According to HSE06 on r2SCAN geometries, an In atom (neighbours O at 2.04, 2.16, 2.19, 2.23, 2.24 and 2.63 Å; nearest metal In at 3.22 Å; 2.28 Å from the defect) at interstitial H (charge +1; as a hydroxyl; nearest metals In at 2.3 Å, Zn at 2.4 Å, Zn at 2.4 Å, Ga at 2.7 Å and In at 2.8 Å) in amorphous InGaZnO4 (cooled at 3 K/ps) (remark: such values missed their lab check, which had only other elements; a learned potential made the glass; includes a lasting rearrangement of the glass) has a quadrupole coupling C_Q of ¹¹⁵In of 267 MHz and a field-gradient asymmetry η of 0.70.